Computed values

Crystal; Symmetry; System; Theory; Result
rhombohedral Sc2Ru3Pt; R-3m; -; LDA; density of states within about 0.2 eV of the Fermi level 0.766 states/eV per atom
rhombohedral ScZn2SbO6; R3; +3.6% axial strain in the [0001] direction; GGA-PBEsol; "lowest optical phonon at the zone centre (negative if imaginary) 86.69 cm⁻¹; mean electronic relative permittivity 4.732; long-wavelength refractive index (mean over directions) 2.175; birefringence (extraordinary less ordinary index) 0.003"
tetragonal V3Se2; I4/mmm; -; HISS; density of states within about 0.4 eV of the Fermi level 0.475 states/eV per atom
tetragonal PtPd2Si2; P4/mbm; -; MACE-MPA-0 (machine-learned potential); "shear modulus (Hill average) 16.35 GPa; Young's modulus (Hill average) 47.51 GPa; elastic constant C11 220.6 GPa; elastic constant C12 186.9 GPa; elastic constant C13 146.1 GPa; elastic constant C33 171.3 GPa"
orthorhombic Ti2VMo9; Immm; -; PET-MAD-S 1.6 (machine-learned potential); bulk modulus 175 GPa
tetragonal BaCu2BP; I4mm; -; HSE06; lowest optical phonon at the zone centre (negative if imaginary) 91.91 cm⁻¹
Ta2Nb2CN; P-3m1; -; PET-MAD-S 1.6 (machine-learned potential); lowest optical phonon at the zone centre (negative if imaginary) 45.07 cm⁻¹
monoclinic ordered SrAl1.5Ga0.5S2Se2; Pm; -; r²SCAN+D4; "hole mass (harmonic mean over directions) 0.773 m_e; energy of mixing from SrGa2S2Se2 and SrAl2S2Se2 in the Cccm structure 0.789 meV/atom"
tetragonal AgAcPH; P4/nmm; +1.2% [100]/[001] shear strain; HSE06; theoretical smallest direct gap 0.607 eV
tetragonal MoPd4; I4/m; ε_biax = +3% in the (001) plane; LDA; theoretical band gap 0.0 eV
tetragonal NbRu2In; I4/mmm; -; LDA; density of states within about 0.4 eV of the Fermi level 0.268 states/eV per atom
orthorhombic Pt2IrAg; Pmmm; -; GGA-PBEsol; "lowest optical phonon at the zone centre (negative if imaginary) 96.48 cm⁻¹; electron-phonon coupling constant λ 0.398; electrons' mean free path at 300 K 4.937 nm"